1. 2H-CuYO₂ (space group P6₃/mmc), biaxially strained by -1.2% in the (101̄0) plane: LDA (remark: doubtful) hole mass (harmonic mean over directions) 1.542 m_e
2. monoclinic HfAg₂Se₃ (space group C2/m): PBEsol hole mass (harmonic mean over directions) 0.659 m_e
3. monoclinic PbMg₂O₄ (space group C2/m): mTASK (remark: doubtful) hole mass (harmonic mean over directions) 2.571 m_e
4. Sc2H2IBr3 (space group P3m1): rev-vdW-DF2 (remark: doubtful: two programs disagree under rev-vdW-DF2) hole mass (harmonic mean over directions) 1.102 m_e
5. orthorhombic YCa₃NP₂ (space group Immm), uniaxial strain ∥ [001]: +0.75%: PBEsol hole mass (harmonic mean over directions) 0.256 m_e, energy relative to the unstrained cell 0.465 meV/atom, uniaxial stress, positive in tension 0.988 GPa
6. ordered As₂S₁.₅Te₁.₅, 2D sheet, under an in-plane biaxial strain of -1.5%: LDA hole mass (harmonic mean over directions) 0.269 m_e, energy relative to the unstrained cell 2.942 meV/atom, mean in-plane stress, positive in tension -1.250 N/m
7. orthorhombic HgLi₂GeS₂Se₂ (space group Fmm2), biaxially strained by -2% in the (001) plane: LDA (remark: doubtful) hole mass (harmonic mean over directions) 0.964 m_e
8. monoclinic C₆H₇NO₃ (space group P2₁/m), at 3 GPa: HSE06+D3(BJ) (remark: doubtful) hole mass (harmonic mean over directions) 1.863 m_e
9. α-GaAgO₂ (space group R3̄m), biaxially strained by +0.75% in the (0001) plane: HSE06 (remark: doubtful) hole mass (harmonic mean over directions) 0.713 m_e
10. InAl2AsSb2 (space group Cm): PBEsol (remark: doubtful) hole mass (harmonic mean over directions) 0.122 m_e
11. In4AlP4Sb (space group Imm2): PBEsol (remark: doubtful: the gap is so narrow that the bands may be inverted) hole mass (harmonic mean over directions) 0.104 m_e
12. rhombohedral Pb₂ScLiO₆ (space group R3): N12-SX (remark: doubtful) hole mass (harmonic mean over directions) 2.635 m_e
13. tetragonal Na₂CAs₂ (space group I4/mmm): PBEsol hole mass (harmonic mean over directions) 0.315 m_e, median energy of the optical transitions 2.002 eV
14. rhombohedral ordered K₀.₅Li₀.₅NbS₃ (space group R3), biaxially strained by +1% in the (101̄0) plane: GLLB-SC hole mass (harmonic mean over directions) 0.865 m_e
15. rhombohedral ordered Mg₀.₄Zn₀.₆S₀.₄Te₀.₆ (space group R3m): r2SCAN hole mass (harmonic mean over directions) 0.330 m_e
16. cubic NbAlSr₂O₆ (space group Fm3̄m), biaxially strained by +3% in the (001) plane: LMBJ (remark: doubtful) hole mass (harmonic mean over directions) 1.425 m_e